Computed values

Crystal & Space group & Method & E_mix (ref. SrSe and SrS, both Fm-3m) [meV/atom] \\
\hline
Sr2SeS & P4/mmm & LAK & 15.70 \\